Computed values

With HSE06 hybrid DFT, we obtain for the (100) surface of In4GaNAs4 in I-4 (13.6 Å film) a calculated direct band gap of 1.231 eV.

Calculations on a Cd dopant on an Al site (CdAl) (site 3 of 3) in Al₅Co₆Fe in C2/m (1 in 15) with GGA-PBEsol yield a ΔE_sub of 2.43 eV.

Calculations on a neutral Se vacancy (site 3 of 3) in Hf2Se3Te in P2/m (24-atom cell, from the pure elements) with r2SCAN+D3(BJ)-ATM yield a ΔEf of 4.29 eV.

Calculations on Al₂La₃Sn₂Tl₂ in Cm with optB88-vdW (remark: doubtful: it includes the strain energy of another functional's geometry) yield a ΔEf of -0.47 eV/atom.

With r2SCAN meta-GGA, we obtain for B₃CCo₈ in C2/m a DOS within ~0.4 eV of EF of 0.949 states/eV per atom.

With r2SCAN meta-GGA, we obtain for a (010)-oriented surface of Co₃CuNb₂ in Ama2 (12.3 Å film) a DOS within ~0.2 eV of EF of 0.782 states/eV per atom, a spin polarization P close to the Fermi level of -5.87 % and a largest single-site spin moment (m_max) of 2.001 μB.

Calculations on a (101)-oriented surface of AgAl₂Cu₂ in P4/mbm (10.3 Å film) with DFT-LDA yield a DOS within ~0.2 eV of EF of 0.331 states/eV per atom.

With GGA-PBEsol, we obtain for neutral Pt on the Te site (PtTe) in BiPt₂Te₃ in P3̄m1 (36-atom cell) a DOS within ~0.4 eV of EF of 0.412 states/eV per atom.

With DFT-LDA, we obtain for a neutral Bi-on-Tl antisite (site 1 of 2) in ScTl2BiSe4 in P2/m (32-atom cell) a calculated energy separation between the highest filled and lowest empty states of 0.000 eV.

Calculations on the (11-20) surface of BeCd2ZnS4 in R3m (7.7 Å film) with HSE06 hybrid DFT yield a calculated electronic band gap of 3.14 eV.

With GGA-PBEsol, we obtain for neutral Sn on the Zr site (SnZr) (6-fold site) in NiSb₄SnZr₁₀ in C2 (32-atom cell, from the pure elements) a ΔEf of 1.43 eV.

With PBEsol+DMFT, we obtain for a (110)-oriented surface of L21 MgNi₂Sb (6.5 Å film) a largest persistent d-electron local moment in the paramagnet of 0.106 μB, a highest instantaneous on-site magnetic moment of the d electrons of 0.920 μB and a quasiparticle mass enhancement of 1.332.

Calculations on Al₂BaLaO₆ in Fm3̄m with HSE06 hybrid DFT yield a DOS within ~0.4 eV of EF of 0.562 states/eV per atom.

Calculations on Ir₂RhY₃Zn₃ in P6̄2m with AM05 yield a DOS within ~0.4 eV of EF of 0.499 states/eV per atom.

Calculations on Bi₂Ge₂Se₅ in Cm with HSE06 hybrid DFT yield a calculated electronic band gap of 0.64 eV.

Calculations on a Ca dopant on a vanadium site (Ca_V) in A15 PdV₃ (1 in 24) with r2SCAN+SOC (remark: doubtful: it includes the strain energy of another functional's geometry) yield a ΔE_sub of 2.58 eV.

Calculations on Au₂LaMgZn₂ in C2/m with r2SCAN meta-GGA yield a DOS within ~0.4 eV of EF of 0.552 states/eV per atom, an isotropic shear modulus μ (Hill approximation) of 16.59 GPa, an aggregate Young's modulus Y (VRH) of 46.72 GPa, an isotropic Poisson ratio (VRH) of 0.408, a longitudinal sound velocity vl (polycrystalline) of 3.389 km s⁻¹ and a polycrystalline shear wave velocity of 1.335 km s⁻¹.

Calculations on neutral interstitial Mg (Mgᵢ) in Cd₄HgMgTe₆ in Cm (36-atom cell, from the pure elements) with r2SCAN+D3(BJ)-ATM (remark: doubtful: it includes the strain energy of another functional's geometry) yield a ΔEf of -0.42 eV.

Calculations on neutral S on the Cr site (SCr) in Cr₄GaNiS₈ in F4̄3m (28-atom cell) with r2SCAN meta-GGA (remark: doubtful) yield a DOS within ~0.4 eV of EF of 0.209 states/eV per atom, a spin polarization P close to the Fermi level of 78.92 %, a total spin moment per cell of 19.96 μB and a largest single-site spin moment (m_max) of 2.896 μB.

With GGA-PBEsol, we obtain for AuCu₃In₈ in P422 a DOS within ~0.4 eV of EF of 0.342 states/eV per atom, a highest zone-center phonon frequency of the computed cell of 179.5 cm-1 and a formation energy referenced to the I4/mcm phases of AuIn₂ and CuIn₂ of -4.192 meV atom⁻¹.

With PET-MAD-S 1.6 (machine-learned potential), we obtain for Ag₂Al₅Ca₂Ga in Amm2 a polycrystalline shear wave velocity of 2.944 km s⁻¹ and a Debye temperature ΘD from the average sound velocity of 357.9 K.

With r2SCAN meta-GGA, we obtain for the (11-20) surface of HgZnO2 in R-3m (8.0 Å film) a VBM depth below vacuum of 5.60 eV.

Calculations on a (100)-oriented surface of Al₂BP₃ in Imm2 (3.6 Å film) with HSE06 hybrid DFT yield a calculated direct band gap of 2.724 eV.

With GGA-PBEsol, we obtain for the (001) surface of IrN2 in P21/c (9.3 Å film) a workfunction of 5.08 eV.

With SCAN+rVV10, we obtain for In substituting for Si (site 5 of 5) in CaSi2O5 in P-1 (1 in 8) a total spin moment per cell of 1 μB and a largest single-site spin moment (m_max) of 0.528 μB.

Calculations on AlLaPt₂Si in P4/nmm with r2SCAN meta-GGA yield a lattice constant a of 4.293 Å and a c of 10.23 Å.

Calculations on Nb₃Se₈Ta in Imm2 with r2SCAN+D3(BJ) yield a DOS within ~0.4 eV of EF of 0.661 states/eV per atom and a formation energy referenced to the P63/mmc phases of TaSe₂ and NbSe₂ of -2.616 meV atom⁻¹.

With mBEEF, we obtain for neutral interstitial C (Cᵢ) in InNi₆Sn in P6̄m2 (24-atom cell) a DOS within ~0.4 eV of EF of 0.701 states/eV per atom.

Calculations on a neutral vacant Lu site (VLu) in CaLu₂O₄ in Fd3̄m (28-atom cell) with PBEsol+SOC yield a total spin moment per cell of 2.922 μB, a largest single-site spin moment (m_max) of 0.341 μB and a magnitude of the largest atomic orbital magnetic moment of 0.062 μB.

With GGA-PBEsol, we obtain for the (010) surface of SrScAgTe3 in P21/m (8.5 Å film) an electron affinity (EA) of 3.65 eV.

Calculations on the (10-10) surface of TaMoAs2 in P-3m1 (11.5 Å film) with HISS+SOC (remark: doubtful: it includes the strain energy of another functional's geometry) yield a specific surface energy of 1.56 J/m^2.

With optB88-vdW, we obtain for a Ga dopant on a Sn site (GaSn) (site 1 of 2) in S₄SnZr in P1 (1 in 4) (remark: doubtful: it includes the strain energy of another functional's geometry) a ΔE_sub of 0.14 eV.